orthorhombic AlBNP (Pmm2) was studied in DFT-PBEsol, where its volume per atom equals 11.1 Å³/atom.

hexagonal AlGaCr4C2 (P-6m2) (-0.5% isotropic strain within the (0001) plane) was studied in DFT-PBE, where its volume per atom equals 11.0 Å³/atom.

Within MACE-MPA-0 (machine-learned potential), rock-salt HfC (P = 5 GPa) is found to have a volume per atom of 12.4 Å³/atom.

Within MACE-MPA-0 (machine-learned potential), Te3SeO12 (P4/m) (at 10 GPa) is found to have a volume per atom of 12.1 Å³/atom.